Calculated properties

| Compound | Symmetry | Case | Functional | Remark | Result | measured |
|---|---|---|---|---|---|---|
| orthorhombic Ca2SnO4 | No. 55 | - | AM05 | - | calculated widest gap near the Fermi level 2.997 eV; calculated gap between filled and empty levels 2.997 eV | band gap 5.05 eV |
| trigonal Sc3Ru2Pt | No. 164 | neutral V_Pt defect, supercell size: 36 atoms | r2SCAN meta-GGA | - | mean outward shift of the defect site's first shell of neighbours -0.054 Å; largest shift of a host atom 0.076 Å | - |
| monoclinic Na4FeO3 | No. 9 | - | r2SCAN meta-GGA | - | largest spin moment on one atom 3.477 μB | - |
| orthorhombic Y5AgZn2 | No. 69 | - | HSE06 hybrid DFT | - | density of states within about 0.4 eV of the Fermi level 0.828 states/eV per atom | - |
| cubic TiRuRhZn | No. 216 | (110) surface plane, t_film = 6.4 Å | r2SCAN+SOC | - | surface energy 2.19 J/m² | - |
| LaNb2Al4 | I4/mmm | (100) surface, 14.0 Å film | r2SCAN meta-GGA | - | work function 4.27 eV | - |
| AsS2 | C2 | sheet, 2 layers | r2SCAN+D3(BJ) | - | cleavage energy 0.31 J/m² | - |
| rhombohedral LaYPS | No. 160 | (11-20) surface plane, t_film = 4.0 Å | HSE06 hybrid DFT | doubtful | density of states within about 0.2 eV of the Fermi level 0.505 states/eV per atom | - |
| orthorhombic Cd4HgS4Se | No. 44 | (010) surface plane, t_film = 6.3 Å | HSE06 hybrid DFT | - | electron affinity 3.93 eV | - |
| tetragonal Cs2PoCl2Br4 | No. 139 | - | DFT (PBEsol) | doubtful | hole mass (harmonic mean over directions) 1.481 m_e | - |
| rhombohedral Y3Sc5S8 | No. 166 | In_Sc defect (site 1 of 3), 1/10 substitution | AM05 | doubtful: it includes the strain energy of another functional's geometry | substitution energy 3.26 eV | - |
| monoclinic OsRuP4 | No. 10 | - | HSEsol+SOC | - | calculated band gap 1.17 eV | - |
| triclinic Ca2MoN3 | No. 2 | (001) surface plane, t_film = 11.8 Å | r2SCAN+D3(BJ) | - | electron affinity 2.78 eV | - |
| monoclinic AgPdAuSn4 | No. 10 | - | r2SCAN meta-GGA | - | energy of formation -0.15 eV per atom | - |
| triclinic In5AlAs4Sb2 | No. 1 | Se_Sb defect (next to 1 Al and 3 In), 1/4 substitution | DFT (PBEsol) | doubtful | substitution energy -0.49 eV | - |
| rhombohedral RhPt2Sn4 | No. 166 | (10-11) surface plane, t_film = 7.2 Å | r2SCAN meta-GGA | - | work function 4.31 eV | - |
| tetragonal Cs2NiCl5 | No. 107 | - | HSE06 hybrid DFT | - | calculated band gap 1.85 eV | - |
| orthorhombic UPb2 | No. 65 | - | r2SCAN meta-GGA | doubtful: it includes the strain energy of another functional's geometry | energy of formation -0.09 eV per atom | - |
| BeGeSb2 | I-42d | - | PET-OMat-S (machine-learned potential) | - | lowest optical phonon at the zone centre (negative if imaginary) 69.23 cm⁻¹ | - |
| tetragonal NbNiAl2 | No. 119 | Cd_Al defect (site 2 of 2), 25% Cd substitution | SCAN | - | density of states within about 0.4 eV of the Fermi level 0.697 states/eV per atom | - |
| BiGaO3 | P21/c | - | HSE06 hybrid DFT | - | calculated widest gap near the Fermi level 4.170 eV; calculated gap between filled and empty levels 4.170 eV | - |
| rhombohedral Zr4NbC2N3 | No. 160 | - | HISS | - | density of states within about 0.4 eV of the Fermi level 0.189 states/eV per atom | - |
| orthorhombic perovskite SrZrO3 | No. 62 | In_Zr defect, 1/8 substitution | HSE06 hybrid DFT | - | calculated widest gap near the Fermi level 4.864 eV; calculated gap between filled and empty levels 0.000 eV; net spin moment of the cell 1 μB; largest spin moment on one atom 0.142 μB | - |
| Ag5Al2 | I4/mmm | (110) surface, 10.8 Å film | PET-MAD-S 1.6 (machine-learned potential) | - | surface energy 1.01 J/m² | - |
| cubic NbMnIrAl | No. 216 | - | HSE06 hybrid DFT | doubtful | calculated band gap 0.64 eV | - |
| monoclinic BaAuSbSe3 | No. 11 | - | r2SCAN+SOC | - | density of states within about 0.4 eV of the Fermi level 0.103 states/eV per atom | - |
| Mg9In2Sn | P4/mmm | - | rev-vdW-DF2 | - | density of states within about 0.4 eV of the Fermi level 0.390 states/eV per atom | - |
| CdSnSe2 | P-1 | neutral Sn vacancy (site 2 of 2), 24-atom cell, from the pure elements | PET-OMat-S+D3(BJ) (machine-learned potential) | - | defect formation energy 0.91 eV | - |
| monoclinic Cd2Hg2ZnS5 | No. 8 | (010) surface plane, t_film = 4.1 Å | optB88-vdW | - | electron affinity 4.04 eV | - |
| tetragonal ordered Ni3In0.5Al0.5 | No. 123 | - | r2SCAN meta-GGA | - | net moment 0.21 μB per atom | - |
| cubic YHfCo4 | No. 216 | La_Y defect, 1/4 substitution | r2SCAN meta-GGA | doubtful: two programs disagree under PBEsol | substitution energy 1.01 eV | - |
| SrPtO3 | Cmcm | neutral H interstitial, 30-atom cell | PBEsol+D3(BJ)-ATM | doubtful: the moment doesn't fit the electron count, so bands are partly filled on this k-mesh | net spin moment of the cell 0.776 μB; largest spin moment on one atom 0.167 μB | - |